Compound & Space group & System & Method & Remark & Result \\
\hline
H2/CoSi2(111), clean surface, Si-Co-Si trilayer termination & - & molecular adsorption, coverage 0.91 nm⁻² & r2SCAN+rVV10 & not checked against measurements; at best metastable, as a reacted form is lower in r2SCAN+rVV10 & binding energy to the surface (negative if bound) -0.04 eV \\
In-Zn-O in the amorphous phase (In:Zn at. ratio 1:5) & - & O atom (neighbours Zn at 1.97 Å (which has 4 O), Zn at 2.02 Å (4 O), Zn at 2.04 Å (4 O), Zn at 2.12 Å (3 O); 2.35 Å from the defect) with the most spin in its sphere at an O vacancy holding two H (charge +1; as two H on metals; the missing O was bonded to 4 Zn; nearest metals Zn at 1.8 Å, Zn at 1.9 Å, Zn at 2.3 Å, Zn at 2.4 Å and Zn at 3.1 Å) & HSE06 on r2SCAN geometries & a learned potential made the glass; the structure isn't a minimum in HSE06; this form is never the stable one in HSE06 & spin-up minus spin-down s-electron count in the atomic PAW sphere 0.006 electrons; p-electron spin moment of the atom within its PAW sphere 0.183 electrons \\
hexagonal ReB2 & P63/mmc & r2SCAN structure & r2SCAN & - & (ρ₀λ)_a, constant mean free path 17.7 ×10⁻¹⁶ Ω m²; product of bulk resistivity and electron mean free path for current along c, with constant mean free path 6.33 ×10⁻¹⁶ Ω m²; constant-mean-free-path ρλ (harmonic mean over the three principal axes) 11.1 ×10⁻¹⁶ Ω m² \\
post-reaction complex of the ligand exchange MoF5 + Al(CH3)2Cl → MoClF4 + Al(CH3)2F in the gas phase & - & 2S+1 = 2 & PW6B95-D3(BJ)//ωB97X-D3(BJ) (ωB97X-V for some structures) & not checked against measurements & enthalpy at 298 K with respect to the infinitely separated reactants -173.6 kJ/mol \\
SiF2 adsorbed on Si-terminated Mo3Si(110) & - & - & detailed balance with unit sticking on rev-vdW-DF2 & this method missed its lab check on binding energies & common logarithm of the desorption rate coefficient k_des in s⁻¹ at 200 °C -3.2; common logarithm of the desorption rate coefficient k_des in s⁻¹ at 300 °C 0.3; common logarithm of the desorption rate coefficient k_des in s⁻¹ at 400 °C 2.6 \\
gaseous GaMe(OAc) & - & name: (acetato)(methyl)gallium & ωB97X-D3(BJ) & - & zero-point energy 2.376 eV \\
gas-phase reaction Hf(SiMe3)Cl3 → HfCl3 + SiMe3 & - & - & a collision-limit estimate on ωB97M-V//PBE0-D3(BJ) & not checked against measurements & log10(k∞,max/s⁻¹) at 200 °C -9.5; log10(k∞,max/s⁻¹) at 300 °C -4.5; log10(k∞,max/s⁻¹) at 400 °C -1.0 \\
gaseous PhNMe2 & - & name: N,N-dimethylaniline & binary-encounter-Bethe (BEB) theory on Hartree-Fock orbitals with an ωB97M-V threshold & - & peak electron-impact TICS 20.3 Å² \\
Si2N2O & Cmc21 & Al on Si's site next to a vacancy of O, charge -1 & r2SCAN & the vacancy's electrons may be shared out unevenly & q_Bader(Si) averaged over 2 atoms 3.3 Å from the defect center 3.12 e; Bader charge of one O atom 3.3 Å from the defect center -1.64 e; Bader charge of one N atom 3.4 Å from the defect center -2.31 e; Bader charge of one Si atom 3.4 Å from the defect center 3.12 e; Bader charge of one Si atom 3.5 Å from the defect center 3.12 e; Bader charge of one Si atom 3.6 Å from the defect center 3.12 e \\
Mg on Ta's site in amorphous Ru37Ta37N26 & - & mean over sites & PBEsol on r2SCAN geometries & not checked against measurements; a learned potential made the glass; only 2 sites gave a value; sites were chosen for an easy hop of the host's atom & defect-pair binding energy with a neighbouring V_Ta (positive: attractive, negative: repulsive) -0.03 eV; ΔE‡ for the hop into a neighboring Ta vacancy 0.53 eV; vacancy-mechanism activation energy referenced to Ta self-diffusion, ΔEm − Eb with Eb positive for attraction -1.00 eV \\
gaseous WF2Cl⁺ & - & triplet, cation of: chlorodifluorotungsten & B2GP-PLYP-D3(BJ)//ωB97X-D3(BJ) & the singlet is spin-contaminated, so the true gap may differ much; a ground state's spin is unsure & electronic energy difference (singlet minus triplet) 0.11 eV \\
[Ga(C3H3NS)(H2O)5]³⁺ dissolved in water & - & octahedral, singlet, ligand bound by 1 ring N; ligand, in any protonation state: thiazole & B3LYP-D4/C-PCM with no outer waters & - & harmonic frequency of the highest-energy normal mode 3784 1/cm \\
amorphous InGaZnO4 cooled from the melt at 3 K/ps & - & In atom (neighbours O at 2.07, 2.08, 2.15, 2.19 and 2.30 Å; nearest metal Ga at 3.04 Å; 4.04 Å from the defect) at an O vacancy (charge +1; the missing O was bonded to 1 In, 1 Ga and 1 Zn; nearest metals Ga at 1.9 Å, In at 2.1 Å, Zn at 2.2 Å, Ga at 3.6 Å and Ga at 3.7 Å) & LAK on r2SCAN geometries & a learned potential made the glass; this form is never the stable one in HSE06 & spin-up minus spin-down s-electron count in the atomic PAW sphere 0.001 electrons; p-electron spin moment of the atom within its PAW sphere -0.001 electrons; d contribution to the atomic spin moment inside the PAW sphere 0.000 electrons \\
breaking of the Ga-P bond in a cluster model of GaP, Ga(OH)2(H2O)-PH2, on reaction with OH⁻ in the aqueous phase & - & with 3 extra water molecules treated explicitly, 1 mol L⁻¹ etchant, via hydrolysis & LC-ωPBE-D3(BJ)/SMD//B3LYP-D4 & this method missed its lab check; the metal has fewer neighbors than in many solids, so may react far more easily than its film; the metal may hold too few waters; ωB97M-V's barriers on metals are below measured ones & maximum Gibbs energy rise from the reactants or any minimum to a later transition state at 25 °C 93.6 kJ/mol; log10 of the Eyring rate constant per bond (s⁻¹) at 25 °C and 1 M etchant -3.6 \\
gas-phase ion-pair formation e⁻ + SnMe3(SiCl3) → SnMe3⁺ + SiCl3⁻ + e⁻ & - & - & B2GP-PLYP-D3(BJ)//ωB97X-D3(BJ) & not checked against measurements & thermochemical threshold at 0 K 6.52 eV \\
one adsorbed Ti atom on an Ru(0001) substrate & - & - & PBEsol & the same calculation in r2SCAN+rVV10 missed its lab check on barriers & activation energy for adatom hopping along the easiest direction 0.385 eV \\
a free-standing (011) film of 12 cation layers cut from polar orthorhombic (Pca21) HfO2 & - & polar axis c, 1×2 cell, with 1 × (O²⁻ added on the positive face and O²⁻ taken off on the negative face) per 74 Å² cell & r2SCAN+rVV10 & not checked against measurements & mean d(M–O_2c) at the P⁻ surface 2.01 Å; avg. O Bader charge (bound to 2 cations, negative polar face) -1.27 e; mean d(M–O_3c) at the P⁻ surface 2.11 Å; avg. O Bader charge (bound to 3 cations, negative polar face) -1.31 e \\
AuTl2 & I4/mcm, no. 140 & r2SCAN-optimized geometry & PBEsol & - & average Fermi velocity 9.37 ×10⁵ m/s \\
splitting of the silicon model compound SiH2(SiH3)-SiH3 at the Si-Si bond by the OH⁻ anion in water & - & plus 3 explicit H2O, etchant conc. 1 M, proceeding associatively & ωB97M-V/SMD//B3LYP-D4 & this method missed its lab check; the change with temperature is unreliable & maximum Gibbs energy rise from the reactants or any minimum to a later transition state at 80 °C 63.5 kJ/mol; log10 of the Eyring rate constant per bond (s⁻¹) at 80 °C and 1 M etchant 3.5 \\
NH4⁺-assisted Si–O cleavage by aqueous HF2⁻ in the SiF3-OSiH3 model of SiO2 & - & extra explicit H2O: 3, etchant: 1 mol/L, preassociated, mechanism: associative & ωB97M-V/SMD//B3LYP-D4 & this method missed its lab check & relative free energy of the product complex (PC) at 25 °C, with the sum of the isolated reactants set to zero -41.7 kJ/mol \\
GaP & - & P-on-Ga antisite defect, lowest formation energy configuration for each q & HSE06 & not checked against measurements & relaxation volume for q = +1, EF at the VBM 0.1 Å³; relaxation volume ΔV_rel of the +1 charge state, Fermi energy at the conduction band edge -3.1 Å³; biaxial strain coefficient of the formation energy ((001) plane, tensile strain positive) in charge state +1, Fermi energy at the valence-band maximum -1 meV/%; dE_f/dε for uniaxial stress ∥ [110] (ε > 0 in tension, q = +1, EF = E_VBM, min. over orientations) -31 meV/%; formation energy change per unit tensile strain under [110] uniaxial stress, highest value over orientations, q = +1, EF at the valence band maximum 31 meV/% \\
quartz (SiO2) & P3_221, no. 154 & substitutional Al impurity at the Si site neighboring interstitial Cu, charge +1, spin 1/2, about C1 symmetry, nucleus: O with 2 Si at 1.63 to 1.64 Å, 2.62 Å from the atom with the most spin & HSE06 & - & isotropic ¹⁷O HFCC -11.5 MHz; anisotropic ¹⁷O hyperfine coupling constant b (A∥ = a + 2b) -2.67 MHz; ¹⁷O CQ -4.94 MHz; asymmetry of the EFG tensor 0.70; spin-up minus spin-down electron count in the atom's Voronoi cell 0.013 electrons; site-projected net spin of s character (PAW sphere) 0.001 electrons \\
CH2CHCHCH2/θ-CuAl2(001) (Al-terminated) & - & - & rev-vdW-DF2 & this method missed its lab check on binding energies & harmonic ΔG_ads at 200 °C, 10 Pa -0.42 eV; harmonic ΔG_ads at 300 °C, 10 Pa -0.12 eV; harmonic ΔG_ads at 400 °C, 10 Pa 0.17 eV \\
Zn at the Σ11 [1-10] symmetric tilt grain boundary with (113) boundary plane in fcc Ir & - & substitutional solute on the Ir site, 8.16 atoms nm⁻² & r2SCAN & - & d_min(Zn-Ir) 2.53 Å; shortest zinc-zinc distance 2.72 Å; q_Bader(Zn solute) 0.58 e; normal expansion relative to the clean grain boundary -0.07 Å \\
GaN & - & substitutional P impurity at the N site neighboring a native N interstitial, lowest formation energy configuration for each q & DD-r2SCAN & not checked against measurements & lowest principal elastic dipole moment at charge 0 (positive sign: defect expands the lattice) 23.4 eV; second-largest principal component of the elastic dipole tensor for charge state 0 (positive if the defect expands the lattice) 26.8 eV; elastic dipole tensor, max. principal value (q = 0, > 0 for expansion) 33.9 eV \\
GaAs & - & substitutional Si impurity at the Ga site neighboring the Ga vacancy, charge -2, atom: Si with 4 As at 2.36 to 2.42 Å, part of the defect & r2SCAN & - & ground-state q_Bader(Si) 1.11 e \\
β-Si3N4 (0001) surface with OH and NH densities of 6.0 and 6.0 nm⁻², respectively & - & reaction O-H* + HfCl4 → O-HfCl3* + HCl (first ligand exchange), 1.50 nm² surface cell & rev-vdW-DF2//r2SCAN+rVV10 & not checked against measurements & adsorption energy before reaction, E(adsorbed) − E(separated) -0.81 eV; overall reaction energy, from separated reactants to separated products 0.43 eV; energy change from the separated reactants to the separated products, at the energetically preferred site found -0.03 eV; energy of reaction from isolated reactants to adsorbed products, before any product desorbs 0.08 eV; desorption energy of the gas-phase product 0.35 eV \\
gas-phase reaction Rh(hfac)(cod) + H2 → RhH(cod) + Hhfac & - & cod: 1,5-cyclooctadiene, hfac: hexafluoroacetylacetonato & r2SCAN-D4//PBE0-D3(BJ) & not checked against measurements; the saddle lies below the separated products; oxidative addition wasn't searched & HTS − ΣH(separated reactants) at 298 K, one step 98.0 kJ/mol \\
indium-doped wurtzite AlN (16.7% of cation sites) & - & (0001) film, equibiaxial strain 0%, one SQS realization, cell contents Al40In8N48 & r2SCAN+rVV10 & - & crystal volume per cation-sublattice site 22.22 Å³; lattice parameter ratio c/a 1.608; mean wurtzite internal parameter u 0.3806; mean in-plane stress (tensile positive) 0.0 GPa \\
gaseous Ti(NH2) & - & name: amidotitanium & binary-encounter-Bethe (BEB) theory on Hartree-Fock orbitals with an ωB97M-V threshold & not checked against measurements; Hartree-Fock's electronic state may differ from DFT's & electron-impact TICS at 50 eV 7.41 Å²; electron-impact TICS at 70 eV 7.45 Å²; electron-impact TICS at 100 eV 7.06 Å²; electron-impact TICS at 200 eV 5.53 Å²; electron-impact TICS at 500 eV 3.27 Å²; electron-impact TICS at 1000 eV 1.99 Å² \\
In-Ga-O in the amorphous phase (In:Ga at. ratio 1:5) & - & In atom (bonded to 5 O; 3.96 Å from the defect) at an O vacancy holding two H (charge +2; as one H on metal and a hydroxyl; the missing O was bonded to 3 Ga; nearest metals Ga at 2.0 Å, Ga at 2.2 Å, Ga at 2.6 Å, Ga at 3.2 Å and Ga at 3.4 Å) & HSE06 on r2SCAN geometries & such values missed their lab check, which had only other elements; a learned potential made the glass & ¹¹⁵In C_Q -185 MHz \\
LaF3(0001) & - & reaction La(HCOO)3* → La vacancy + La(HCOO)3(g) at a top La atom (originally bonded to 9 F), 1.33 nm² cell & ωB97M-V//r2SCAN+rVV10 & not checked against measurements & desorption energy of the volatile etch product 6.59 eV \\